Computed values

According to r2SCAN+rVV10, one N2 molecule on free-standing pristine hexagonal bilayer SiO2 (in its physisorption well) has a computed gap between the filled and empty levels at Γ (in a periodic sheet of 84 atoms) of 6.10 eV. At the PBEsol on rescaled r2SCAN geometries level, a free-standing 1.13 nm thick (110) film of CoSi2 in Fm-3m (6 atomic layers, 300 K, current along [1-10]) (remark: not checked against measurements) shows a ballistic conductance per width (Fermi level shifted by -0.2 eV) of 8.49 G₀/nm, a ballistic conductance per width (Fermi level shifted by -0.1 eV) of 8.15 G₀/nm, a ballistic conductance per width (Fermi level shifted by +0.1 eV) of 10.7 G₀/nm and a ballistic conductance per width (Fermi level shifted by +0.2 eV) of 10.9 G₀/nm. According to HISS, technetium replacing gallium in CuAu-type In₀.₅Ga₀.₅As (spin-polarized, total moment 1 μB at charge state +1 and 0 μB at charge state 0) (remark: such barriers missed their lab check, and real ones can be far lower) has a classical capture barrier from the configuration-coordinate curves (electron capture at charge +1) of 0.84 eV, a Marcus capture barrier (electron capture at charge +1) of 0.94 eV, a classical capture barrier from the configuration-coordinate curves (hole capture at charge 0) of 0.14 eV and a Marcus capture barrier (hole capture at charge 0) of 0.13 eV. At the r2SCAN+rVV10 level, trichloro(cyclopentadienyl)hafnium adsorbed on AlN(0001), with NH2 on three in four of the top Al atoms and NH3 on the rest (1.00 nm² cell) (remark: the polar slab has an unscreened field) shows a change in the cell's dipole moment on adsorption (positive if its positive end points outward) of -0.12 e Å, a zero-point correction to the adsorption energy of 0.01 eV and a harmonic entropy of adsorption (250 °C, 1 bar) of -184 J/(mol K). At the r2SCAN on HSE06 geometries level, chromium at the hafnium position (CrHf) in baddeleyite-type hafnium dioxide (charge +2, spin 1, about C1 symmetry, nucleus: Cr with 6 O at 1.65 to 2.18 Å, part of the defect and with the most spin) (remark: not checked against measurements; a lower, rearranged state exists; the sign means little, as η is near 1) shows a quadrupole coupling eQVzz/h of ⁵³Cr of 11.9 MHz. At the transition-state theory on rev-vdW-DF2//r2SCAN+rVV10 level, butylamine adsorbed on amorphous Si3N4, surface groups: 4.3 NH2/nm² + 4.3 NH/nm² (1.16 nm² cell, gas at 10 Pa) (remark: not checked against measurements; one patch of a glass that a learned potential made; the slab has a lower form) shows a log10 of the equilibrium fractional coverage by the intact molecule, ignoring reactions (250 °C) of -7.5. At the HSE06 on r2SCAN geometries level, an O atom (bonded to 1 In and 3 Zn at 1.88 to 2.17 Å) in low-density a-InGaZnO4 model with ρ = 5.24 g·cm⁻³ (defect-free, quenched sample 1) (remark: such values missed their lab check; a learned potential made the glass) shows a quadrupole coupling C_Q of ¹⁷O of 1.46 MHz. At the rev-vdW-DF2//r2SCAN+rVV10 level, the reaction Ga(CH3)3(g) → Ga(CH3)2* + CH3* (dissociative adsorption; the two halves go to the two atoms of one dimer) at whichever two nearby dimer atoms give the lowest path (bare Si and bare Si) on clean silicon (001) surface with a 2×1 reconstruction (2.36 nm² cell) (remark: not checked against measurements) shows an adsorption energy before reaction (negative if bound) of -0.48 eV and a reaction energy (from the separated reactants to the product) of -2.64 eV. According to r2SCAN+rVV10, a single Ag adatom on one layer of pseudomorphic Ag on Mo(110) (remark: the clean slab's structure differs between functionals; the added element's arrangement is assumed) has a distance to the nearest Ag atom (at the easiest hop's saddle) of 2.66 Å, a height above the clean surface's outermost atom (at the easiest hop's saddle) of 2.17 Å, a Bader charge (at the easiest hop's saddle) of 0.00 e and a magnitude of its Hirshfeld spin moment (at the easiest hop's saddle) of 0.00 μB. At the r²SCAN level, an In atom (neighbours O at 2.03, 2.12, 2.12, 2.35, 2.38 and 2.54 Å; nearest metal Zn at 3.15 Å; 4.85 Å from the defect) at an O vacancy (charge +1; the missing O was bonded to 4 In; nearest metals In at 1.9 Å, In at 2.2 Å, In at 2.7 Å, In at 2.7 Å and Zn at 3.1 Å) in In-Zn-O in the amorphous phase (In:Zn at. ratio 1:1) (remark: not checked against measurements; a learned potential made the glass; it may ionize in a larger cell; this method's Ga and In couplings were 30 to 70% too small in two measured radicals; the isotropic part lacks core polarization; this form is never the stable one in HSE06) shows an isotropic ¹¹⁵In hyperfine coupling of 74.2 MHz, a principal ¹¹⁵In hyperfine value (smallest in size) of 73.3 MHz, a principal ¹¹⁵In hyperfine value (middle in size) of 73.3 MHz and a principal ¹¹⁵In hyperfine value (largest in size) of 76.0 MHz. According to r²SCAN, antimony at the silicon position (SbSi) in TiSi2 (titanium disilicide) in Fddd (with a the shortest axis and c the longest) (remark: not checked against measurements) has a formation energy relative to that of Sb's most stable site (extreme Ti-rich limit, where a native defect costs no energy) of 0.00 eV, a formation energy relative to that of Sb's most stable site (extreme Si-rich limit, where a native defect costs no energy) of 0.28 eV and a formation energy relative to that of Sb's most stable site (chemical potentials midway between their two extremes) of 0.00 eV. At the rev-vdW-DF2 level, the reaction SiH2* → SiH* + H* on Si-terminated ZrSi2(021) (axes c < a < b) (remark: this method missed its lab check) shows an activation barrier from the adsorbed reactant of 0.27 eV. At the transition-state theory on optB88-vdW//r2SCAN+rVV10 level, butanethiol adsorbed on bare TiC(100) (1.21 nm² cell, gas at 10 Pa) (remark: not checked against measurements) shows a log10 of the equilibrium fractional coverage by the intact molecule, ignoring reactions (250 °C) of -3.8. At the ωB97M-V/SMD//B3LYP-D4 level, the first transition state of In-O bond breaking in the wet etching of In2O3 by aqueous HF2⁻ (cluster model In(OH)2(H2O)-OIn(OH)2(H2O)) (3 further explicit waters, etchant at 1 mol/L, a path on which the metal first binds the new group; at this point: In-F forms) shows a In-O Wiberg bond order (bond to the leaving group) of 0.43, an intrinsic atomic orbital charge on the central In of 1.62 e, an intrinsic atomic orbital charge on the leaving O of -0.92 e and a In-F Wiberg bond order (forming bond) of 0.09. At the ωB97M-V//ωB97X-D3(BJ) level, the gas-phase dissociation Ta(CF3)Cl4 → TaCl4 + CF3 (remark: not checked against measurements) shows a bond dissociation energy at 0 K of 2.11 eV. At the HSE level, a hydrogen interstitial (H_i) in zinc-blende gallium monoarsenide in F-43m (charge +1) (remark: from a small supercell, whose images affect the defect strongly) shows a distance from H to As (the nearest As) of 1.53 Å, a distance from H to Ga (the nearest Ga) of 1.87 Å, a distance from H to Ga (the 2nd to 4th nearest Ga) of 3.15 Å and a distance from H to As (the 2nd to 4th nearest As) of 3.23 Å. At the HSE level, a pair made of magnesium at the indium position and the indium vacancy (MgIn–VIn) in c-indium sesquioxide (charge 0, spin 1, on the In site with 6 O at a mean 2.18 Å and the In site with 6 O at a mean 2.19 Å, about C1 symmetry, nucleus: Mg with 5 O at 2.00 to 2.16 Å, part of the defect, 2.84 Å from the atom with the most spin) (remark: the isotropic part lacks core polarization) shows an isotropic ²⁵Mg hyperfine coupling a of 0.16 MHz and an axial ²⁵Mg hyperfine coupling b (A∥ = a + 2b) of -0.15 MHz. According to ωB97M-V//ωB97X-D3(BJ), the gas-phase dissociation IrCp(OH2) → IrCp + H2O (remark: not checked against measurements; a ground state's spin is unsure) has a bond dissociation energy at 0 K of 0.90 eV. At the RPBE//r2SCAN+rVV10 level, the reaction Si2H6(g) → Si2H5* + H* (dissociative adsorption; Si2H5 goes to the Ge atom and H to the Si atom) at two neighbouring rebonded atoms at a step's foot (bare Si and bare Ge) on otherwise H-passivated Si(001)-2×1 surface with rebonded SB steps (4.73 nm² cell) (remark: not checked against measurements) shows an adsorption energy before reaction (negative if bound) of 0.01 eV and a reaction energy (from the separated reactants to the product) of -1.71 eV. At the transition-state theory on r2SCAN-D4//PBE0-D3(BJ) with Lindemann falloff level, the gas-phase reaction SiBr2(CH3)2 → SiBr(CH2)(CH3) + HBr (remark: the same calculation in ωB97M-V missed its lab check on main-group rates; the saddle lies below the separated products) shows a log10 of the rate constant in s⁻¹ (300 °C, in 100 Pa of N2) of -12.6. According to harmonic transition-state theory on rev-vdW-DF2, the conversion of H2O* and I* into HI* and OH* over the silicon-terminated (10-11) facet of hexagonal MoSi2 (remark: this method missed its lab check on barriers; the surface itself rearranges) has a log10 of the forward rate constant in s⁻¹ (200 °C, per site at unit coverages) of 6.0, a log10 of the forward rate constant in s⁻¹ (300 °C, per site at unit coverages) of 7.1 and a log10 of the forward rate constant in s⁻¹ (400 °C, per site at unit coverages) of 7.9. At the PBEsol on HSE06 geometries level, a pair made of arsenic at the silicon position and the silicon vacancy (AsSi–VSi) in 4H-carborundum (4H polytype, charge -1, spin 1, on the quasi-cubic site of Si and the quasi-cubic site of Si, about C1 symmetry, nucleus: Si with 4 C at 1.84 to 1.90 Å, 1.84 Å from the atom with the most spin) shows a net spin on the atom (in its Voronoi cell) of 0.020 electrons. At the scalar-relativistic r2SCAN level, the Ge + Zr system (two neutral atoms in free space) (lowest electronic state found, head-on collision, by centre-of-mass energy) (remark: not checked against measurements) shows a distance of closest approach (at 300 eV) of 0.841 Å, a distance of closest approach (at 1000 eV) of 0.615 Å and a distance of closest approach (at 3000 eV) of 0.4354 Å. According to HISS + transition-state theory with r2SCAN prefactors, an O vacancy in amorphous In-Ga oxide (In:Ga = 1:2) (180-atom sample no. 2) (remark: a learned potential made the glass; not checked against measurements; corrected for the glass's own relaxation) has a log10 of the defect's diffusivity in cm²/s (at 100 °C, Fermi level at the conduction band minimum, with trapping at charge 0) of -35.7, a log10 of the defect's diffusivity in cm²/s (at 200 °C, Fermi level at the conduction band minimum, with trapping at charge 0) of -28.4, a log10 of the defect's diffusivity in cm²/s (at 300 °C, Fermi level at the conduction band minimum, with trapping at charge 0) of -23.6 and a log10 of the defect's diffusivity in cm²/s (at 400 °C, Fermi level at the conduction band minimum, with trapping at charge 0) of -20.2. At the PBEsol (partly with r2SCAN force constants) + T-matrix and Boltzmann transport level, boron at the aluminum position (BAl) in zinc-blende aluminium antimonide (neutral, 1e20 defects/cm³, 300 K, relaxation-time approximation) (remark: the same calculation in r2SCAN missed its lab check) shows a phonon frequency (below which 50% of the heat is carried) of 1.1 THz and a phonon mean free path (below which 50% of the heat is carried) of 680 nm. At the rev-vdW-DF2 level, decomposition of surface-bound CH3CH to CH3C* and H* on Ru/Si-terminated CsCl-type RuSi (110) (remark: this method missed its lab check) shows an activation barrier from the adsorbed reactant of 0.16 eV. At the r2SCAN+rVV10 on rescaled r2SCAN geometries level, O migration by the interstitial mechanism in TiAlN2 in I41/amd (at rest O takes a site of N and pushes that atom out) (remark: not checked against measurements) shows a migration barrier for diffusion in three dimensions (without zero-point energy) of 2.57 eV and a migration barrier for diffusion in three dimensions (with zero-point energy from r2SCAN) of 2.57 eV. According to optB88-vdW//rev-vdW-DF2, CpH adsorbed on Hf/N-terminated HfN(100) (remark: the same calculation in rev-vdW-DF2 missed its lab check; the program warned about an electronic state) has an adsorption energy (negative if bound) of -1.93 eV and a formation energy (against CH4(g) and H2(g)) of 4.05 eV. At the PBEsol ΔSCF on r2SCAN+rVV10 geometries level, a surface O atom (bonded to H and 2 Al; donating an H bond to Cl; 2.4 Å below the adsorbate-free surface's top heavy atom) beside intact adsorbed Si(nPr)Cl3 on Al2O3 (amorphous, 7.2 surface OH per nm²) (coverage 0.90 per nm²) (remark: its lab check passed, but had no case like this; one small patch, and a learned potential made the glass; the surface is metastable, as it has a lower form; at best metastable, as a reacted form is lower; a bond of the surface opens) shows a core-level O 1s binding energy (from the vacuum level of the adsorbate-free surface, calibrated to one measured line) of 538.11 eV and a core-level O 1s binding-energy shift (relative to the substrate's own line) of 2.07 eV. At the LDA + Kubo-Greenwood on PBEsol geometries level, amorphous Ti5Si3 (melt-quenched, atoms at rest) (remark: the same calculation in r2SCAN missed its lab check on glasses; a learned potential made the glass) shows a residual resistivity of 196 μΩ cm. At the TASK on r2SCAN+rVV10 geometries level, a hexagonal wurtzite Al0.67Sc0.33N(0001) slab between the Ti-terminated (111) surfaces of two TiN electrodes shorted together (12 cation planes thick, ordered alloy with zigzag chains of the rarer cation, rock-salt TiN strained to fit the film, abrupt single-domain model) (remark: the same calculation in r2SCAN+rVV10 missed its lab check; the electrode is strained by up to 5.6%; includes any change in the interface's bonding) shows a change in the electron barrier on polarization switching (pointing away from the electrode minus toward it) of -1.17 eV. According to CCSD(T)//ωB97X-D3(BJ), the gas-phase dissociation SbCl2Br → SbClBr + Cl (remark: not checked against measurements) has a bond dissociation energy at 0 K of 3.31 eV.